Formula  Symmetry  Method  Mixing enthalpy with respect to I4/mmm YRh2B2C and I4/mmm YCo2B2C [meV atom⁻¹]
YCoRhB2C  I-4m2  r2SCAN  4.103